Simulation summary

Within DFT (r2SCAN), PdSiGe2P2 in P1, triclinic is found to have a volume per atom of 18 Å3/atom.
Within DFT (r2SCAN), Ti6Pb2O in P-3m1, trigonal is found to have a DOS within ~0.2 eV of E_F of 0.866 states/eV per atom.
Within DFT-PBEsol, Rb2NaMnO4 in P21/m, monoclinic is found to have a theoretical E_gap of 1.2 eV.
Within DFT-PBEsol, ZnCd5Se3S3 in Pm, monoclinic is found to have a harmonic average of the effective mass of holes over crystal directions of 0.212 m_0, a VRH shear modulus G of 18.05 GPa, a polycrystalline Young's modulus (Hill) of 49.12 GPa, a max. Γ phonon freq. (computed cell) of 299.5 cm-1, a Hill-averaged Poisson ratio of 0.360 and a longitudinal wave velocity of the polycrystalline aggregate of 3.981 km s⁻¹.